Computed values

We ran vdW-DF2 on a neutral indium monovacancy (V_In) (site 6 of 6) in monoclinic AlGaIn6N8 (Cm, No. 8) (32 atoms/cell) and found that its total magnetization of the cell is 3 μB and its highest spin magnetic moment among all atomic sites is 0.473 μB.
When a neutral Fe-on-Nb antisite in FeNbF6 (Fm-3m) (32-atom cell) is calculated with r²SCAN, the total magnetization of the cell is 19 μB and the highest spin magnetic moment among all atomic sites is 4.045 μB.